SnCoY in Pnma, neutral vacancy on the Y sublattice, Y-rich regime
functional: DFT (r2SCAN)
formation energy E_f: 3.36 eV

AlTi4Te8 in F-43m
functional: r2SCAN+rVV10
magnetic moment: 0.00 μB per atom

Sn2Be2AsP3 in C2, Si substitutional on P
functional: the study of a defect (r2SCAN, against HSE06's band edges)
ΔHf of the defect at EF = E_VBM + Eg/2 in its most favorable growth limit: 1.78 eV

Ti2HfC3 in P-3m1, neutral vacancy on the C sublattice, C-rich regime
functional: DFT (r2SCAN)
formation energy E_f: 0.70 eV